## baddeleyite-type HfO₂, Rh-for-Hf substitution, most stable geometry for each charge state
DD-r2SCAN results
remark: the supercell may bias an open shell's anisotropy; not checked against measurements
formation energy sensitivity to equibiaxial tensile strain in the (001) plane for the defect with charge 0, ∂E_form/∂ε: 108 meV/%
slope of defect formation energy vs. axial tensile strain, uniaxial stress in the [100] direction, q = 0: 2 meV/%